{"formula": "amorphous phase of SnO2", "case": "reaction Sn-O + NH3 → Sn-NH2 + H-O of one molecule with one Sn-O bond, one bond chosen for a low-lying TS, d(Sn–O) = 2.05 Å, ∠Sn–O–Sn = 106° and 126° from this bond, 5 O on the attacked Sn, 3 Sn on the leaving O", "xc": "PBE0-D3(BJ) on r2SCAN+rVV10 geometries", "remark": "a learned potential made the glass", "computed zone-centre energy gap of the cell prior to the molecule's arrival [eV]": 3.08, "computed band gap Eg of the simulation cell (Γ point, pre-reactive complex) [eV]": 3.19}
{"formula": "amorphous GaZnO_x (Ga/Zn = 5/1)", "case": "O atom (bonded to 3 Ga; 3.12 Å from the defect) at interstitial H (charge -1; as a hydroxyl; nearest metals Ga at 2.3 Å, Ga at 2.4 Å, Ga at 2.6 Å, Ga at 2.7 Å and Zn at 3.1 Å)", "xc": "LAK on r2SCAN geometries", "remark": "such values missed their lab check; a learned potential made the glass; metals trap two of the electrons", "¹⁷O quadrupole coupling C_Q (eQV_zz/h) [MHz]": 5.06}
{"formula": "O interstitial in amorphous Ga-Zn-O (Ga:Zn = 1:2)", "case": "at a site where it rests at charge 0 as a peroxide ion, with O bonded to Zn at 1.97 Å, Ga at 2.21 Å, Zn at 2.24 Å, and O bonded to Zn at 1.93 Å, Zn at 2.00 Å", "xc": "HISS", "remark": "a learned potential made the glass; not checked against measurements, and a related check on crystals missed; a single hole may be bound too weakly; one site in one model; includes a lasting rearrangement of the glass; a lower form of another sort isn't counted", "correlation energy U [eV]": -1.41}
{"formula": "clean Ta(110)", "case": "ordered monolayer of the phosphonic acid C7H9O3P (R-PO(OH)2 → RPO3H* + ½ H2, R = benzyl), surface density 3.72 molecules per nm², 2 in each cell", "xc": "r2SCAN+rVV10 on rev-vdW-DF2 geometries", "remark": "not checked against measurements", "ΔE_rxn per molecule (vs uncoated surface + gas, negative if favourable) [eV]": -3.82, "work function Φ of the uncoated substrate [eV]": 5.00}
{"formula": "pristine InP(110) surface", "case": "reaction AlMe3 → AlMe2* + Me* (dissociative adsorption), cell cross-section 1.47 nm² parallel to the surface", "xc": "transition-state theory on HSE06-D3(BJ)//r2SCAN+rVV10", "remark": "r2SCAN+rVV10 missed its lab check on barriers", "log10(k/s⁻¹) from the adsorbed state at 100 °C": 7.5, "log10(k/s⁻¹) from the adsorbed state at 200 °C": 8.7, "log10(k/s⁻¹) from the adsorbed state at 300 °C": 9.5, "log10(k/s⁻¹) from the adsorbed state at 400 °C": 10.1}
{"formula": "the reaction MoO2I2* → MoOI2* + O* on Mo(321) precovered with 5.4 Al per nm²", "case": "1.11 nm² cell", "xc": "harmonic transition-state theory on rev-vdW-DF2", "remark": "this method missed its lab check on clean surfaces' barriers; may be too fast, as any rise to the separated fragments isn't counted", "log10 γ at 300 °C, γ = reaction probability per gas-surface collision": 0.0}
{"formula": "hydroxylated wurtzite ZnO(0001), with 5.6 bridging OH per nm²", "case": "surface O atom (bonded to H and Zn; accepting an H bond from O; 0.7 Å above the adsorbate-free surface's top heavy atom) beside reacted H2O2 (split into HO2 (on Zn) and H (on O)), coverage 0.92 per nm²", "xc": "PBEsol ΔSCF on r2SCAN+rVV10 geometries", "remark": "the slab has an unscreened polarization field; the slab's own field lowers the top's lines by roughly 0.2 eV against the substrate's; other products may be lower", "O 1s binding energy (referenced to the vacuum level of the adsorbate-free surface, calibrated to one measured line) [eV]": 534.32, "oxygen 1s core-electron binding energy shift (ΔCEBE) from the same level in the substrate [eV]": 0.80}
{"formula": "sphalerite (zinc(II) sulfide)", "case": "diffusion of the Cu(Zn)-V(Zn) complex, path: the lowest for long-range travel, charge -3", "xc": "r²SCAN", "remark": "the pair may not be bound; a rival form or path lies close; not checked against measurements", "migration barrier at a hydrostatic volumetric strain of -1.5% [eV]": 1.181, "migration barrier at a hydrostatic volumetric strain of +1.5% [eV]": 1.197, "migration energy at -2% biaxial strain in the (001) plane for the most favorable orientation [eV]": 1.033, "migration energy at +2% biaxial strain in the (001) plane for the most favorable orientation [eV]": 1.099, "diffusion barrier for the most favourable orientation under uniaxial [110] loading, strain -1% [eV]": 1.136, "diffusion barrier for the most favourable orientation under uniaxial [110] loading, strain +1% [eV]": 1.172}
{"formula": "ZrO2, tetragonal, S.G. P42/nmc, cation sites 6.25% Zn and 6.25% Mo", "case": "relaxed lattice parameters and positions (zero stress), one Zr28Zn2Mo2O64 SQS, no configurational averaging", "xc": "DFT-LDA", "remark": "the same calculation in r2SCAN+rVV10 missed its lab check; the tetragonal cell is distorted, and is tetragonal only on average; the cell is held, and may deform if free", "one third of the trace of the static dielectric tensor at fixed strain": 38.8, "lowest principal low-frequency permittivity at constant strain, electronic plus ionic": 22.4, "intermediate principal value of the clamped static dielectric tensor": 39.8, "largest principal static relative permittivity ε^S": 54.3}
{"formula": "amorphous GaZnO_x (Ga/Zn = 2/1)", "case": "O atom (bonded to 2 Ga and 2 Zn; 3.74 Å from the defect) at an O vacancy holding one H (charge +1; as H on metal; the missing O was bonded to 2 Ga and 1 Zn; nearest metals Ga at 1.7 Å, Zn at 1.8 Å, Ga at 3.0 Å, Zn at 3.3 Å and Ga at 3.5 Å)", "xc": "HSE06 on r2SCAN geometries", "remark": "such values missed their lab check; a learned potential made the glass", "¹⁷O quadrupole coupling C_Q (eQV_zz/h) [MHz]": -2.73}
{"formula": "amorphous InGaO_x (In/Ga = 1/5)", "case": "O atom (bonded to 3 Ga at 1.82 to 1.88 Å) (the lower in coupling of 2 such), melt-quench model no. 4, without defects", "xc": "HSE06 on r2SCAN geometries", "remark": "such values missed their lab check; a learned potential made the glass", "¹⁷O quadrupole coupling C_Q (eQV_zz/h) [MHz]": 4.44}
{"formula": "hydroxylated (0001) surface of α-Al2O3 with a bridging OH density of 15.3 nm⁻²", "case": "Si atom (in C2H7NSi; bonded to H and N, and to 2 O of the surface) of the adsorbed product of the step O-H* + O-SiH(NMe2)2* → (O)2SiH(NMe2)* + HNMe2 (earlier: SiH(NMe2)3 binds at O-H and loses NMe2 as HNMe2), adsorbed at a surface density of 0.73 × 10¹⁴ per cm²", "xc": "r2SCAN ΔSCF on r2SCAN+rVV10 geometries", "remark": "not checked against measurements; the product may have lower forms", "core-level Si 2p3/2 binding-energy shift relative to Si bonded to H and 3 N in gaseous SiH(NMe2)3 [eV]": -0.54, "initial-state part of the Si 2p3/2 shift (relative to Si bonded to H and 3 N in gaseous SiH(NMe2)3) [eV]": 0.15, "final-state (screening) part of the Si 2p3/2 shift (relative to Si bonded to H and 3 N in gaseous SiH(NMe2)3) [eV]": -0.69}